Simulation summary

| Crystal | Case | Functional | Remark | Result |
|---|---|---|---|---|
| elementary step CHCHCHCHCHCH* → 2CHCHCH* on the Ir(100) surface | - | harmonic transition-state theory on RPBE//rev-vdW-DF2 | - | log10 of the forward rate constant in s⁻¹ (200 °C) 0.3; log10 of the forward rate constant in s⁻¹ (300 °C) 2.7; log10 of the forward rate constant in s⁻¹ (400 °C) 4.4; log10 of the backward rate constant in s⁻¹ (300 °C, per site at unit coverages) -1.8 |
| *CH<sub>3</sub>CH<sub>2</sub>I → *CH<sub>3</sub>CHI + *H on Rh(111) predosed with fluorine to 9.9 atoms nm⁻² | slab area 1.01 × 10⁻¹⁴ cm² per cell | harmonic transition-state theory on RPBE//rev-vdW-DF2 | - | log10 of the forward rate constant in s⁻¹ (200 °C) 0.5; log10 of the forward rate constant in s⁻¹ (300 °C) 2.6; log10 of the forward rate constant in s⁻¹ (400 °C) 4.0 |
| the reaction Ru(acac)2(CO)2* + O* → Ru(acac)2(CO)* + CO2* on Ru(0001) precovered with 7.5 O per nm² | 1.59 nm² cell, acac: acetylacetonate | harmonic transition-state theory on optB88-vdW//rev-vdW-DF2 | the same calculation in rev-vdW-DF2 missed its lab check on clean surfaces' barriers; only an estimate, as no saddle converged; may be too fast, as any rise to the separated fragments isn't counted | log10 of the forward rate constant in s⁻¹ (200 °C, per site at unit coverages) -6.1; log10 of the forward rate constant in s⁻¹ (300 °C, per site at unit coverages) -2.8; log10 of the forward rate constant in s⁻¹ (400 °C, per site at unit coverages) -0.5 |
| SiHCl<sub>3</sub>(a) → SiHCl<sub>2</sub>(a) + Cl(a) on Si-terminated t-MoSi<sub>2</sub>(112) predosed to a coverage of 12.1 O atoms/nm² | slab area 1.24 × 10⁻¹⁴ cm² per cell | harmonic transition-state theory on RPBE//rev-vdW-DF2 | the surface itself rearranges; the layer has a lower arrangement that the search missed; may include a further rebuilding of the surface; the barrier may be too low, as DFT didn't follow the whole path; the reactant is unbound in this method, so this means little | log10 of the forward rate constant in s⁻¹ (200 °C) -3.1; log10 of the forward rate constant in s⁻¹ (300 °C) -0.3; log10 of the forward rate constant in s⁻¹ (400 °C) 1.6 |
| reaction AlCl3* → AlCl2* + Cl* on Al-terminated RuAl(100) precovered with 1.9 tmm per nm² | 1.07 nm² cell, tmm: trimethylenemethane | harmonic transition-state theory on rev-vdW-DF2 | this method missed its lab check on clean surfaces' barriers; the saddle has no imaginary mode on a rigid slab; the saddle is mainly another motion than the bond's breaking; may be too fast, as any rise to the separated fragments isn't counted | log10 of the forward rate constant in s⁻¹ (200 °C) 1.5; log10 of the forward rate constant in s⁻¹ (300 °C) 3.4; log10 of the forward rate constant in s⁻¹ (400 °C) 4.8; log10 of the reaction probability per collision from the gas (300 °C, if the layer doesn't block it) 0.0 |